BEEF-vdW gives trigonal Nb$_{3}$ZrS$_{5}$Te$_{3}$ (P3m1, no. 156) an electronic density of states near the Fermi level (within about 0.4 eV) of 0.616 states/eV per atom.
mBEEF gives orthorhombic Ag$_{2}$CuAl$_{3}$ (Cmmm, no. 65) an electronic density of states near the Fermi level (within about 0.2 eV) of 0.349 states/eV per atom.
BEEF-vdW predicts that tetragonal Sc$_{2}$HfCu (P4/mmm, no. 123) has a C$_{13}$ of 59.39 GPa, a C$_{33}$ of 110.9 GPa, a C$_{44}$ of 52.12 GPa, a Poisson's ratio (Hill) of 0.282, a v$_{L}$ (polycrystal) of 4.411 km/s and a polycrystalline shear wave velocity of 2.432 km/s.
r²SCAN gives trigonal Ta$_{2}$Nb$_{3}$WC$_{6}$ (P3m1, no. 156) a volume per atom of 11.0 Å3/atom.
HSE06+D3(BJ) predicts that trigonal Zr$_{2}$Sn$_{3}$S$_{4}$Se$_{6}$ (P3m1, no. 156) has a calculated band gap of 0.85 eV.
PBEsol gives tetragonal Cu$_{2}$CdGeTe$_{4}$ (I$\bar{4}$2m, no. 121) (uniaxially strained by -0.8% along [001]) (remark: without LO-TO splitting) a highest optical phonon frequency at Γ of 221 cm^-1.
r²SCAN predicts that tetragonal Mg$_{3}$Pt$_{4}$Zn (I4/mmm, no. 139) has a lowest zone-centre optic mode frequency (negative when imaginary) of 77.83 cm^-1.
PBEsol predicts that tetragonal Ti$_{2}$Pt$_{2}$TlSb (I$\bar{4}$2d, no. 122) (remark: doubtful) has an ε$_{s}$ of 27.7.
r²SCAN gives WMoIrCu (Pmmm) a formation energy from the elements of 0.08 eV atom⁻¹.
r²SCAN gives rhombohedral GaAl$_{3}$AsSb$_{3}$ (R3m, no. 160) a calculated E$_{g}$ (direct) of 0.614 eV.
DSH gives tetragonal BaMgZrSe$_{4}$ (P4/nbm, no. 125) a calculated band gap of 4.08 eV.
r²SCAN gives LiAgPb2Br6 (R3) (on the lattice of LiAgPb2Cl6) an ε$_{s}$ of 13.2.
LDA predicts that MgSc2Rh (P4mm) (at 6 GPa) has a magnetization M of 0.00 Bohr magnetons per atom.
PBEsol predicts that Ru2Si (Fm-3m) (at 8 GPa) has an electronic density of states near the Fermi level (within about 0.2 eV) of 1.046 states/eV per atom and an average v$_{F}$ of 5.200 10⁵ m/s.
PBEsol predicts that triclinic AuCuInGaTe$_{2}$Se$_{2}$ (P1, no. 1) has an average distance from Se to its 4 nearest neighbors of 2.520 Å.
B3LYP gives orthorhombic FeRuGa$_{6}$ (Pmn2$_{1}$, no. 31) a volume per atom of 17.3 Å3/atom.
PET-OMat-S (machine-learned potential) predicts that orthorhombic CdHgZnSe$_{3}$ (Pmm2, no. 25) (remark: without LO-TO splitting) has a highest optical phonon frequency at Γ of 204 cm^-1.
r²SCAN gives orthorhombic Cu$_{2}$HgSiS$_{4}$ (Pmn2$_{1}$, no. 31) a formation energy from the elements of -0.51 eV atom⁻¹.
HSE06 gives trigonal AgGeBi (P3m1, no. 156) (using the AuGeBi cell parameters) (remark: without LO-TO splitting) a highest optical phonon frequency at Γ of 129 cm^-1.
HSE06 predicts that trigonal Ag$_{2}$In$_{3}$ (P$\bar{3}$m1, no. 164) (remark: without LO-TO splitting) has a highest optical phonon frequency at Γ of 133 cm^-1.
r²SCAN predicts that trigonal LaHfBiO$_{6}$ (P312, no. 149) has a formation energy from the elements of -2.65 eV atom⁻¹.
DD-RSH-CAM gives monoclinic YScGe$_{2}$O$_{7}$ (C2, no. 5) (-0.8% equibiaxial strain in (001)) a calculated E$_{g}$ (direct) of 7.931 eV.
PET-OMat-S (machine-learned potential) gives beta-molybdenum digermanide a lowest zone-centre optic mode frequency (negative when imaginary) of 173.5 cm^-1.
r²SCAN gives trigonal ScGe$_{2}$InSe$_{5}$ (P3m1, no. 156) an electronic density of states near the Fermi level (within about 0.2 eV) of 0.276 states/eV per atom.